Na2UO2(P2O7) (Pna21)
functional: r²SCAN
VB1–VB2 splitting: 0.00 eV

Zr5Ni2Al (I4/mmm)
functional: r²SCAN
mean Bader charge on zirconium atoms: 0.77 e
mean Bader charge on nickel atoms: -1.34 e
mean Bader charge on aluminum atoms: -1.18 e